Sr3In (Fm-3m) by RPBE => E$_f$ -0.25 eV/atom
Zr$_2$As$_3$P (Pm, monoclinic) by r2SCAN meta-GGA => E$_f$ -0.99 eV/atom
In$_2$Al$_2$P$_3$As (Pm, monoclinic) by PET-OMat-S+D3(BJ) (machine-learned potential) => E$_f$ -0.32 eV/atom
HfW$_2$TiO$_8$ (Pmmm, orthorhombic) by MS2 (remark: doubtful: it includes the strain energy of another functional's geometry) => E$_f$ -2.53 eV/atom
Si$_4$Sn$_3$Ge (P$\bar{4}$3m, cubic) by PET-OMat-S (machine-learned potential) => E$_f$ 0.14 eV/atom
chalcopyrite CuInSe2 (I-42d) by r2SCAN+D3(BJ) => E$_f$ -0.53 eV/atom [experiment: formation enthalpy -200 kJ/mol]
GeSiO$_4$ (Pmn2$_1$, orthorhombic) by r2SCAN meta-GGA (remark: doubtful: it includes the strain energy of another functional's geometry) => E$_f$ -2.36 eV/atom
titanium orthosilicate (I4$_1$md, tetragonal) by GGA-PBE => E$_f$ -2.74 eV/atom